DFT results

ordered Si2.5Ge0.5N4 in Pm, monoclinic by LDA => theoretical minimum direct band gap 4.097 eV